{"compound": "In3Al", "space_group": "Pm-3m", "method": "DFT-PBEsol", "remark": "doubtful: it includes the strain energy of another functional's geometry", "formation energy [eV per atom]": 0.13}
{"compound": "HfZrSe2Te2", "space_group": "Pm", "system": "sheet, 2 layers", "method": "rev-vdW-DF2", "remark": "doubtful: differences from other cells or methods may come from unequal k-meshes, smearings or other settings", "density of states within about 0.2 eV of the Fermi energy [states/eV per atom]": 0.202}
{"compound": "tetragonal SnBaF4", "system": "nanosheet, 1-layer slab", "method": "PBE0@PBE", "calculated band gap [eV]": 5.88}
{"compound": "PbCsBr2Cl", "space_group": "P4/mmm", "method": "MACE-MPA-0 (machine-learned potential)", "Debye temperature (elastic) [K]": 135.6}
{"compound": "Bi2Sb2SeSTe4", "space_group": "Cm", "system": "sheet, 2 layers", "method": "PBE+D3(BJ)", "remark": "doubtful", "EA [eV]": 5.21}
{"compound": "Sn2CSi9", "space_group": "P3", "method": "DFT (r2SCAN)", "remark": "doubtful: it includes the strain energy of another functional's geometry", "formation energy [eV per atom]": 0.15}
{"compound": "NbMoN2", "space_group": "P-6m2", "system": "(11-20) surface, 5.8 Å film", "method": "DFT (r2SCAN)", "surface energy per unit area [J/m^2]": 2.42}
{"compound": "GaLiAu", "space_group": "F-43m", "method": "PET-MAD-S 1.6 (machine-learned potential)", "volume per atom [Å³/atom]": 18.5}